Calculated properties

## As4La3Th (Pm-3m)
phonons alone in r2SCAN, at 300 K results
electron λ_mfp (300 K, r2SCAN): 11.8 nm

## VTc (Pm-3m)
phonons alone in r2SCAN, at 300 K results
electron λ_mfp (300 K, r2SCAN): 24.7 nm

## MgRhSb (F-43m)
phonons alone in r2SCAN, at 300 K results
electron λ_mfp (300 K, r2SCAN): 7.4 nm

## GeH2RhY (P63/mmc)
phonons alone in r2SCAN, at 300 K results
electron λ_mfp (300 K, r2SCAN): 3.4 nm

## AsPdRa (P63/mmc)
phonons alone in r2SCAN, at 300 K results
electron λ_mfp (300 K, r2SCAN): 5.3 nm

## Li6Sb (R-3m)
phonons alone in r2SCAN, at 300 K results
electron λ_mfp (300 K, r2SCAN): 11.3 nm

## B2HfMo (Amm2)
phonons alone in r2SCAN, at 300 K results
electron λ_mfp (300 K, r2SCAN): 25.1 nm

## LiB (R-3m)
phonons alone in r2SCAN, at 300 K results
electron λ_mfp (300 K, r2SCAN): 9.5 nm

## AgMgPd (P4mm)
phonons alone in r2SCAN, at 300 K results
electron λ_mfp (300 K, r2SCAN): 31.1 nm

## K7RbSnZn (P3m1)
phonons alone in r2SCAN, at 300 K results
electron λ_mfp (300 K, r2SCAN): 47.0 nm

## CsCl-type TcTi
phonons alone in r2SCAN, at 300 K results
electron λ_mfp (300 K, r2SCAN): 8.0 nm

## SbTeTh (I4/mmm)
phonons alone in r2SCAN, at 300 K results
electron λ_mfp (300 K, r2SCAN): 6.8 nm

## YbCdPb (P-62m)
phonons alone in r2SCAN, at 300 K results
electron λ_mfp (300 K, r2SCAN): 10.4 nm

## NiAs-type IrSb
phonons alone in r2SCAN, at 300 K results
electron λ_mfp (300 K, r2SCAN): 4.7 nm

## BaCd2Pt2 (I4/mmm)
phonons alone in r2SCAN, at 300 K results
electron λ_mfp (300 K, r2SCAN): 11.2 nm

## AlNiTh (P-62m)
phonons alone in r2SCAN, at 300 K results
electron λ_mfp (300 K, r2SCAN): 6.9 nm

## TaTc3WZr (P3m1)
phonons alone in r2SCAN, at 300 K results
electron λ_mfp (300 K, r2SCAN): 32.3 nm

## Re2TaV (Fm-3m)
phonons alone in r2SCAN, at 300 K results
electron λ_mfp (300 K, r2SCAN): 22.9 nm

## B2Ir2K (I4/mmm)
phonons alone in r2SCAN, at 300 K results
electron λ_mfp (300 K, r2SCAN): 9.2 nm

## yttrium monotelluride (P63/mmc)
phonons alone in r2SCAN, at 300 K results
electron λ_mfp (300 K, r2SCAN): 5.0 nm

## AlNb6Te (Pm-3)
phonons alone in r2SCAN, at 300 K results
electron λ_mfp (300 K, r2SCAN): 1.1 nm

## lanthanum hexaboride (Pm-3m)
phonons alone in r2SCAN, at 300 K results
electron λ_mfp (300 K, r2SCAN): 24.2 nm

## BaNi2Ge (P63/mmc)
phonons alone in r2SCAN, at 300 K results
electron λ_mfp (300 K, r2SCAN): 5.4 nm

## La4As3Te (Cmmm)
phonons alone in r2SCAN, at 300 K results
electron λ_mfp (300 K, r2SCAN): 12.5 nm

## BaOs2P2 (I4/mmm)
phonons alone in r2SCAN, at 300 K results
electron λ_mfp (300 K, r2SCAN): 8.5 nm

## InMgY (P-62m)
phonons alone in r2SCAN, at 300 K results
electron λ_mfp (300 K, r2SCAN): 26.1 nm

## AuCu3-type In3Th
phonons alone in r2SCAN, at 300 K results
electron λ_mfp (300 K, r2SCAN): 12.5 nm

## Li5BCH2 (P-6m2)
phonons alone in r2SCAN, at 300 K results
electron λ_mfp (300 K, r2SCAN): 12.9 nm

## F2LiPd (R-3m)
phonons alone in r2SCAN, at 300 K results
electron λ_mfp (300 K, r2SCAN): 26.7 nm

## B2DyIr3 (P6/mmm)
phonons alone in r2SCAN, at 300 K results
electron λ_mfp (300 K, r2SCAN): 4.3 nm

## RhSn (P-62m)
phonons alone in r2SCAN, at 300 K results
electron λ_mfp (300 K, r2SCAN): 25.9 nm

## CaH2Rh (P4/mmm)
phonons alone in r2SCAN, at 300 K results
electron λ_mfp (300 K, r2SCAN): 39.1 nm